Computed values

ZnLiRbTe2 (#119)
functional: r²SCAN+rVV10 shifted to the HSE06 gap
long-wavelength refractive index: 2.39
ion-clamped dielectric constant: 5.71
refractive index at a wavelength of 589 nm: 2.59
long-wavelength birefringence: 0.028
Δn(589 nm): 0.041
photon energy at which the direct absorption coefficient reaches 1 μm⁻¹: 2.56 eV

In6LaBa (#25)
functional: r²SCAN
DOS(E_F): 0.41 per eV per atom

Pd3Ni3Ti2 (#47)
functional: r²SCAN
⟨q_Bader⟩(Ti): 1.53 e
⟨q_Bader⟩(Ni): -0.31 e
⟨q_Bader⟩(Pd): -0.70 e

Ga2Co3Sr (#191)
functional: r²SCAN
real part of the dielectric constant at a wavelength of 633 nm: -4.6
imaginary dielectric function ε_2(633 nm): 14

AgGaTeS (Cc)
functional: r²SCAN+rVV10
elastic stiffness C44: 27.8 GPa
elastic stiffness C55: 24.7 GPa
elastic stiffness C66: 13.6 GPa
elastic stiffness C15: -5.8 GPa
elastic stiffness C25: 4.0 GPa
elastic stiffness C35: -2.3 GPa

MnZnCl6 (#162)
functional: r²SCAN+U+rVV10
V_zz(Zn): -0.84 ×10²¹ V/m²
EFG asymmetry parameter η at the Zn site: 0.00
Zn quadrupolar coupling constant C_Q (absolute value): 2.48 MHz
highest pure quadrupole resonance frequency of zinc: 0.745 MHz
V_zz(Mn): 0.43 ×10²¹ V/m²
EFG asymmetry parameter η at the Mn site: 0.00

vendidaite (Al2(SO4)(OH)3Cl·6H2O)
functional: r²SCAN+rVV10
bulk-to-shear modulus ratio: 2.43
longitudinal sound velocity: 5.98 km/s
speed of sound (transverse waves): 3.08 km/s
mean sound velocity v_m: 3.45 km/s
Debye temp.: 497 K
minimum lattice thermal conductivity κ_min: 1.6 W/mK

Ac2Ti2O5S2 (I4/mmm)
functional: r²SCAN
valence-band separation E_v1 − E_v2: 0.00 eV

SnCeRb2Te4 (#10)
functional: r²SCAN+rVV10
minimum Sn–Te interatomic distance: 3.12 Å
minimum Ce–Te interatomic distance: 3.16 Å
minimum Rb–Te interatomic distance: 3.62 Å

Sc2Y (#12)
functional: r²SCAN
E_form: 0.04 eV per atom

Al3Sc4Si (#25)
functional: r²SCAN
ρλ along the worst axis: 26.2 ×10⁻¹⁶ Ω m²

Ir4VNb3 (#10)
functional: r²SCAN
normalized volume derivative of the magnetic moment, (V/M)(dM/dV): 4.12
bulk modulus −V(∂P/∂V): 269 GPa

beta-AlCaNaF6
functional: r²SCAN + SOC
valence-band spin-splitting energy: 9 meV
conduction-band spin splitting: 0.00 meV

CuPaGeO (#129)
functional: HSE06
calculated electronic band gap: 0.00 eV

Ag2BrClF (C2/m)
functional: HSE06
calculated bandgap E_g for a single spin orientation: 3.63 eV

InCo4La2Ge3 (#115)
functional: r²SCAN
V_zz(La): 4.65 ×10²¹ V/m²
EFG asymmetry parameter η at the La site: 0.88
La quadrupolar coupling constant C_Q (absolute value): 23.2 MHz
highest pure quadrupole resonance frequency of lanthanum: 4.55 MHz
V_zz(In): -15.5 ×10²¹ V/m²
EFG asymmetry parameter η at the In site: 0.01

Mg2ZrZn (Pmmm)
functional: r²SCAN
ħω_p (intraband, unscreened): 3.84 eV
minimum Drude plasma frequency over polarization directions: 2.88 eV
lowest-energy plasmon: 13.37 eV
LSPR quality factor −ε′/ε″ (λ = 633 nm): 0.01
total solar absorptance of an opaque surface: 45 %
daylight transmission at 10 nm thickness: 34 %

Ce3Si2S8I (#15)
functional: r²SCAN
splitting between the top valence band and the next same-spin band: 0.00 eV
ΔE to VB top of opposite spin: 0.02 eV

Cs2LaNp3O12 (C2/m)
functional: r²SCAN+U
V_zz(Cs): 0.102 ×10²¹ V/m²
EFG asymmetry parameter η at the Cs site: 0.30
Cs quadrupolar coupling constant C_Q (absolute value): 0.0085 MHz
highest pure quadrupole resonance frequency of cesium: 0.0018 MHz
V_zz(La): 14.9 ×10²¹ V/m²
EFG asymmetry parameter η at the La site: 0.11

La2AuSn (Amm2)
functional: r²SCAN
elastic stiffness C11: 87.0 GPa
elastic stiffness C12: 52.6 GPa
elastic stiffness C13: 41.2 GPa
elastic stiffness C22: 87.1 GPa
elastic stiffness C23: 45.7 GPa
elastic stiffness C33: 90.2 GPa

Ag5SiTe6 (#12)
functional: r²SCAN+rVV10
volume: 24.3 Å³/atom

Sn4NiCa (#63), Sn-119 Moessbauer spectrometry
functional: r²SCAN
average isomer shift relative to CaSnO3 or SnO2: 2.24 mm/s

SrCa5O6 (C2/m)
functional: r²SCAN
CBM effective mass: 0.57 m_0

Al4PtNi15 (#123)
functional: r²SCAN
mean Ni Bader volume: 12.4 Å^3
mean Pt Bader volume: 16.2 Å^3
mean Al Bader volume: 5.0 Å^3